DFT results

According to DFT-LDA, TiCoPtZn (F-43m, no. 216) (remark: not the ground state) has a heat of formation of -0.57 eV/atom.